With HSE06 ΔSCF on r²SCAN+rVV10 geometries, we obtain for a surface Al atom (bonded to 3 O, and to Cl of the adsorbate; 0.2 Å below the adsorbate-free surface's top heavy atom) beside reacted SiCl4 (split into Cl2Si (on O) and 2 × Cl (on Al)) on clean amorphous Al<sub>2</sub>O<sub>3</sub> surface (coverage = 0.90/nm2) (remark: its lab check passed, but had no case like this; one small patch, and a learned potential made the glass; other products may be lower) a core-level Al 2p3/2 binding-energy shift (relative to the substrate's own line) of 0.63 eV. With PBEsol ΔSCF on r²SCAN+rVV10 geometries, we obtain for a surface Al atom (bonded to 6 Ru and 3 Al, and to S of the adsorbate; 0.1 Å above the adsorbate-free surface's top heavy atom) beside intact adsorbed SOCl2 on bare RuAl(110) (coverage 1.00 per nm²) (remark: its lab check passed, but had no case like this; partly dissociated, with a bond stretched by over 18%; at best metastable, as a reacted form is lower) a core-level Al 2p3/2 binding-energy shift (relative to the substrate's own line) of 0.42 eV. Calculations on an Al atom (in CH3Al; bonded to C, and to 3 N of the surface) of the adsorbed product of the step N-H* + N-AlMe2* → (N)2AlMe* + CH4 (earlier: AlMe3 monomer binds at N-H and loses Me as CH4) on AlN(10-10) slab with each top Al terminated by a single NH<sub>2</sub> and each top N by a single H (coverage = 1.08/nm2) with r²SCAN ΔSCF on r²SCAN+rVV10 geometries (remark: its lab check passed, but had no case like this; the product may have lower forms) yield a core-level Al 2p3/2 binding-energy shift (relative to the substrate's own line) of 0.14 eV, an initial-state part of the Al 2p3/2 shift (relative to the substrate's own line) of -0.19 eV and a final-state (screening) part of the Al 2p3/2 shift (relative to the substrate's own line) of 0.33 eV. With r²SCAN ΔSCF on r²SCAN+rVV10 geometries, we obtain for a surface Al atom (bonded to 6 Ni and 4 Al, and to Br of the adsorbate; level with the adsorbate-free surface's top heavy atom) beside adsorbed atomic Br on bare NiAl (110) substrate (coverage = 1.08/nm2) (remark: its lab check passed, but had no case like this) a core-level Al 2p3/2 binding-energy shift (relative to the substrate's own line) of 0.39 eV, an initial-state part of the Al 2p3/2 shift (relative to the substrate's own line) of 0.54 eV and a final-state (screening) part of the Al 2p3/2 shift (relative to the substrate's own line) of -0.15 eV.